Calculated properties

[LAK with a full core hole on r2SCAN geometries] InGaZnO4 (amorphous, low density, 5.24 g/cm³), O atom (neighbours Zn at 1.84 Å (which has 4 O), In at 2.09 Å (5 O), In at 2.14 Å (5 O); 2.79 Å from the defect) at an O vacancy (charge +2; the missing O was bonded to 1 Ga and 3 Zn; nearest metals Zn at 1.8 Å, Ga at 2.0 Å, Zn at 2.8 Å, Zn at 2.8 Å and In at 3.5 Å), 1 eV broadening, energy scale calibrated to ZnO's measured peak (remark: such values missed their lab check; a learned potential made the glass; includes a lasting rearrangement of the glass): O K-edge onset energy (σ = 0.25 Mb) = 531.38 eV, center of gravity of the O K-edge absorption from 528 to 548 eV = 538.59 eV, 1st peak energy in O K-XANES (of 3 peaks) = 532.8 eV, energy of the 2nd of 3 maxima in the oxygen K-edge X-ray absorption spectrum = 537.6 eV, E_peak (O K-edge absorption, peak 3 of 3) = 544.4 eV